{"formula": "Ca4AgIn3", "sg": "P4/mmm", "xc": "r2SCAN meta-GGA", "states at the Fermi level per eV per atom of its element (Ca 3d)": 0.39, "states at the Fermi level per eV per atom of its element (Ag 4d)": 0.035, "states at the Fermi level per eV per atom of its element (In 5s)": 0.040, "states at the Fermi level per eV per atom of its element (In 5p)": 0.52}
{"formula": "GdSi", "sg": "Pnma", "xc": "r2SCAN meta-GGA", "states at the Fermi level per eV per atom of its element (Gd 5d)": 0.46, "states at the Fermi level per eV per atom of its element (Gd 4f)": 0.018, "states at the Fermi level per eV per atom of its element (Si 3p)": 0.10}